gaseous acetaldehyde (MeCHO), O atom (bonded to C), isolated molecule
functional: all-electron r2SCAN ΔSCF on r2SCAN+rVV10 geometries
XPS chemical shift of O 1s vs. O bonded to 2 H in H2O(g): -1.45 eV

silicon-rich a-SiN:H ([H] = 13 at.%, cell composition Si52N56H16), reaction Si-N + HBr → Si-Br + H-N of one molecule with one Si-N bond, at one 1.78 Å bond picked for a low transition state, with the attacked Si bonded to 3 N and 1 Si, and the leaving N to 3 Si at angles of 103° and 113° to the bond
functional: PBE0-D3(BJ) on r2SCAN+rVV10 geometries
remark: not checked against measurements; the glass is a bond-switching model
energy of the pre-reaction complex relative to the gas-phase molecule and the bare glass: -0.50 eV